When Ir randomly substituted for Mo in Mo in Im-3m (c = 3.0/100 per lattice site, no phonons, direction-averaged) is calculated with PBEsol + Kubo-Greenwood, the residual resistivity is 12.2 μΩ cm and the residual resistivity per defect concentration is 4.1 μΩ cm per % of sites.